First-principles data

compound	case	method	remark	full width at half maximum of the emission band at 300 K for hole capture at charge 0 [eV]
ferroelectric orthorhombic hafnium(IV) oxide	lithium interstitial	r²SCAN with HSE06 band edges	further charges may be stable	0.67